{"compound": "Hg3MgSeTe3", "space_group": "Amm2", "method": "DFT-HSE06", "harmonic average of the effective mass of holes over crystal directions [m0]": 0.086}
{"compound": "ZnMg5TeS2Se3", "space_group": "P1", "method": "DFT-PBEsol", "harmonic average of the effective mass of holes over crystal directions [m0]": 0.598, "Voigt–Reuss–Hill shear modulus [GPa]": 16.17, "aggregate Young's modulus Y (VRH) [GPa]": 43.78, "maximum zone-centre phonon frequency ω_max of the modelled cell [cm^-1]": 324.7, "alloy formation enthalpy from the R3 parent compounds Mg5ZnS3Se3 and Mg5ZnTe3Se3 [meV per atom]": 0.340, "ν (Hill average)": 0.354}
{"compound": "Si2STe3", "space_group": "Cm", "method": "r2SCAN+rVV10", "harmonic average of the effective mass of holes over crystal directions [m0]": 1.285}
{"compound": "PbSrNa2Br6", "space_group": "R3", "method": "MVS", "remark": "doubtful", "harmonic average of the effective mass of holes over crystal directions [m0]": 6.947}
{"compound": "ZnAg2SiSe4", "space_group": "Pmn21", "method": "mBEEF", "harmonic average of the effective mass of holes over crystal directions [m0]": 0.628}
{"compound": "AlGa2ScN4", "space_group": "P2/m", "method": "AM05", "remark": "doubtful", "harmonic average of the effective mass of holes over crystal directions [m0]": 0.581}
{"compound": "ZnBeSi2Sb3P", "space_group": "P1", "method": "DFT-PBEsol", "harmonic average of the effective mass of holes over crystal directions [m0]": 0.190, "Voigt–Reuss–Hill shear modulus [GPa]": 40.92, "aggregate Young's modulus Y (VRH) [GPa]": 101.8, "maximum zone-centre phonon frequency ω_max of the modelled cell [cm^-1]": 537.7, "alloy formation enthalpy from the I-4 parent compounds BeZnSi2P4 and BeZnSi2Sb4 [meV per atom]": 28.12, "ν (Hill average)": 0.245}
{"compound": "TlScZnSSe3", "space_group": "P1", "method": "DFT-PBEsol", "harmonic average of the effective mass of holes over crystal directions [m0]": 0.500, "Voigt–Reuss–Hill shear modulus [GPa]": 11.29, "aggregate Young's modulus Y (VRH) [GPa]": 29.79, "ν (Hill average)": 0.319, "polycrystalline longitudinal sound velocity [km/s]": 2.832}
{"compound": "InBa3N3", "space_group": "P63/m", "method": "TASK", "harmonic average of the effective mass of holes over crystal directions [m0]": 1.004}
{"compound": "Zn4CdSSe4", "space_group": "R3m", "method": "DFT (LDA)", "harmonic average of the effective mass of holes over crystal directions [m0]": 0.269}
{"compound": "Ge3S2BrCl", "space_group": "Cm", "method": "r2SCAN-L", "harmonic average of the effective mass of holes over crystal directions [m0]": 0.210}
{"compound": "Gd3RbNa2S6", "space_group": "C2/m", "method": "DFT-PBEsol", "harmonic average of the effective mass of holes over crystal directions [m0]": 0.487, "Voigt–Reuss–Hill shear modulus [GPa]": 26.62, "aggregate Young's modulus Y (VRH) [GPa]": 66.74, "max. atomic spin moment ms [μB]": 6.921, "ν (Hill average)": 0.254, "polycrystalline longitudinal sound velocity [km/s]": 4.234}
{"compound": "AuCuBaF6", "space_group": "C2", "method": "DFT-PBEsol", "remark": "doubtful: the gap is so narrow that the bands may be inverted", "harmonic average of the effective mass of holes over crystal directions [m0]": 1.135}
{"compound": "HgMgSi2P4", "space_group": "I-4", "method": "WC", "harmonic average of the effective mass of holes over crystal directions [m0]": 0.357}
{"compound": "CsTl2TaO4", "space_group": "Cm", "method": "N12", "harmonic average of the effective mass of holes over crystal directions [m0]": 1.712}
{"compound": "HfAl2PbSe6", "space_group": "R-3", "method": "DFT-r2SCAN", "remark": "doubtful", "harmonic average of the effective mass of holes over crystal directions [m0]": 0.380}
{"compound": "SrCu2Te2", "space_group": "P-3m1", "method": "DFT (LDA)", "harmonic average of the effective mass of holes over crystal directions [m0]": 0.203}
{"compound": "ZnBaSrN2", "space_group": "I4mm", "method": "DFT-PBEsol", "harmonic average of the effective mass of holes over crystal directions [m0]": 0.669, "Voigt–Reuss–Hill shear modulus [GPa]": 28.83, "aggregate Young's modulus Y (VRH) [GPa]": 75.25, "elastic constant C11 [GPa]": 102.9, "elastic constant C12 [GPa]": 31.81}
{"compound": "BeKSb", "space_group": "P63/mmc", "method": "DFT-PBEsol", "harmonic average of the effective mass of holes over crystal directions [m0]": 0.279, "Voigt–Reuss–Hill shear modulus [GPa]": 25.28, "aggregate Young's modulus Y (VRH) [GPa]": 60.82, "elastic constant C11 [GPa]": 102.8, "elastic constant C12 [GPa]": 25.70}
{"compound": "Ca5SrS6", "space_group": "C2/m", "method": "DFT-PBEsol", "harmonic average of the effective mass of holes over crystal directions [m0]": 0.477, "Voigt–Reuss–Hill shear modulus [GPa]": 40.25, "aggregate Young's modulus Y (VRH) [GPa]": 98.65, "ν (Hill average)": 0.226, "polycrystalline longitudinal sound velocity [km/s]": 6.277}
{"compound": "TlKO2", "space_group": "P-3m1", "method": "MS2", "harmonic average of the effective mass of holes over crystal directions [m0]": 1.142}
{"compound": "zinc germanium dinitride", "space_group": "I-42d", "method": "WC", "harmonic average of the effective mass of holes over crystal directions [m0]": 0.402}
{"compound": "MgCdHg2Se4", "space_group": "I-42m", "method": "DFT (LDA)", "remark": "doubtful: the gap is so narrow that the bands may be inverted", "harmonic average of the effective mass of holes over crystal directions [m0]": 0.087}
{"compound": "Fr6S2IBr", "space_group": "P-6m2", "method": "r2SCAN+D4", "remark": "doubtful", "harmonic average of the effective mass of holes over crystal directions [m0]": 4.913}
{"compound": "NbTaLu2O8", "space_group": "P2", "method": "DFT-PBEsol", "harmonic average of the effective mass of holes over crystal directions [m0]": 1.726, "Voigt–Reuss–Hill shear modulus [GPa]": 70.32, "aggregate Young's modulus Y (VRH) [GPa]": 183.9, "maximum zone-centre phonon frequency ω_max of the modelled cell [cm^-1]": 800.6, "alloy formation enthalpy from the P2/c parent compounds LuTaO4 and LuNbO4 [meV per atom]": 0.263, "ν (Hill average)": 0.308}
{"compound": "Zn4SSe2Te", "space_group": "I-42m", "method": "DFT-PBEsol", "harmonic average of the effective mass of holes over crystal directions [m0]": 0.259, "Voigt–Reuss–Hill shear modulus [GPa]": 28.78, "aggregate Young's modulus Y (VRH) [GPa]": 75.03, "elastic constant C11 [GPa]": 87.79, "elastic constant C12 [GPa]": 51.27}
{"compound": "NiK4P2S8", "space_group": "P-1", "method": "DFT-r2SCAN", "remark": "doubtful", "harmonic average of the effective mass of holes over crystal directions [m0]": 5.362}
{"compound": "InSiCN", "space_group": "P3m1", "method": "PBEsol+D3(BJ)", "harmonic average of the effective mass of holes over crystal directions [m0]": 0.524}
{"compound": "AlScGa6O12", "space_group": "R-3", "method": "BEEF-vdW", "harmonic average of the effective mass of holes over crystal directions [m0]": 2.547, "Voigt–Reuss–Hill shear modulus [GPa]": 65.76, "aggregate Young's modulus Y (VRH) [GPa]": 176.1, "elastic constant C11 [GPa]": 268.8, "elastic constant C12 [GPa]": 131.3, "elastic constant C13 [GPa]": 144.3}
{"compound": "Zn6Se2TeS3", "space_group": "P1", "method": "DFT-PBEsol", "harmonic average of the effective mass of holes over crystal directions [m0]": 0.295, "Voigt–Reuss–Hill shear modulus [GPa]": 30.46, "aggregate Young's modulus Y (VRH) [GPa]": 79.47, "maximum zone-centre phonon frequency ω_max of the modelled cell [cm^-1]": 316.1, "alloy formation enthalpy from the Cc parent compounds Zn3SeTe2 and Zn3SeS2 [meV per atom]": 18.71, "ν (Hill average)": 0.305}
{"compound": "PbCd3S4", "space_group": "I-42m", "method": "DFT-r2SCAN", "harmonic average of the effective mass of holes over crystal directions [m0]": 1.064, "maximum zone-centre phonon frequency ω_max of the modelled cell [cm^-1]": 281.3}
{"compound": "Ba2AuAs", "space_group": "R-3m", "method": "DFT-r2SCAN", "remark": "doubtful", "harmonic average of the effective mass of holes over crystal directions [m0]": 1.171}